r2SCAN run on NbVWRu (F4̄3m) finished: shear modulus = 116 GPa, Young's modulus = 301 GPa, Poisson ratio = 0.30, density = 11.8 g/cm³, hydrostatic bulk modulus = 254 GPa, universal anisotropy index = 0.35
r2SCAN run on Zr12CuIn3 (P4/mmm) finished: shear modulus = 45.5 GPa, Young's modulus = 118 GPa, Poisson ratio = 0.30, density = 7.19 g/cm³, hydrostatic bulk modulus = 99.6 GPa, universal anisotropy index = 0.49
r2SCAN+rVV10 run on C₁₀H₃Br₂Cl₂IN₂ (P1) finished: shear modulus = 4.8 GPa, Young's modulus = 12.4 GPa, Poisson ratio = 0.31, density = 2.58 g/cm³, hydrostatic bulk modulus = 10.5 GPa, universal anisotropy index = 1.8
r2SCAN run on TbInO₃ (P6₃cm) finished: shear modulus = 64.4 GPa, Young's modulus = 170 GPa, Poisson ratio = 0.32, density = 7.57 g/cm³, hydrostatic bulk modulus = 160 GPa, universal anisotropy index = 0.09
r2SCAN run on MnV₂Se₄ (C2/m) finished: shear modulus = 38.8 GPa, Young's modulus = 97.1 GPa, Poisson ratio = 0.25, density = 5.57 g/cm³, hydrostatic bulk modulus = 64.7 GPa, universal anisotropy index = 0.31
r2SCAN run on PuSi (Pnma) finished: shear modulus = 54.7 GPa, Young's modulus = 133 GPa, Poisson ratio = 0.22, density = 10.1 g/cm³, hydrostatic bulk modulus = 78.5 GPa, universal anisotropy index = 0.29; vs experiment: density 10.15 g/cm³ (FeB type, from X-ray cell)
r2SCAN run on La2PdAl4Ge2 (I4/mmm) finished: shear modulus = 54.9 GPa, Young's modulus = 135 GPa, Poisson ratio = 0.23, density = 5.59 g/cm³, hydrostatic bulk modulus = 82.9 GPa, universal anisotropy index = 0.06
r2SCAN run on Zr₂MoPt (P4/mmm) finished: shear modulus = 51.4 GPa, Young's modulus = 140 GPa, Poisson ratio = 0.36, density = 10.6 g/cm³, hydrostatic bulk modulus = 170 GPa, universal anisotropy index = 0.57